{"formula": "SrCaNBr", "sg": "P3̄m1", "case": "using the SrCaNI cell parameters", "xc": "HSE06 hybrid DFT", "calculated energy band gap [eV]": 2.7}
{"formula": "Sr₄HfGe₃O₁₂", "sg": "P1̄", "xc": "GW (G₀W₀@HSE06)", "calculated energy band gap [eV]": 5.0}
{"formula": "Ba₆NaCd₂In₃", "sg": "Immm", "case": "ε_biax = +1% in the (010) plane", "xc": "HSE06 hybrid DFT", "calculated energy band gap [eV]": 0.0}
{"formula": "TaAgAl", "sg": "I4mm", "case": "on the lattice of TaPtAl", "xc": "DFT-LDA", "calculated energy band gap [eV]": 0.0}